First-principles data

crystal & symmetry & functional & result \\
\hline
C$_{7}$H$_{5}$ClN$_{2}$O$_{2}$ & P$\bar{1}$ & r²SCAN+rVV10 & N 2p PDOS per atom integrated over occupied states 3.5; N 2p-band center vs. VBM (occupied states) -5.00 eV; Cl 3p PDOS per atom integrated over occupied states 5.0; Cl 3p-band center vs. VBM (occupied states) -3.75 eV \\
YGaSi & P6$_{3}$/mmc & r2SCAN & Si 3p PDOS per atom integrated over occupied states 2.9; mean energy of the filled silicon 3p states measured from the Fermi level -4.06 eV \\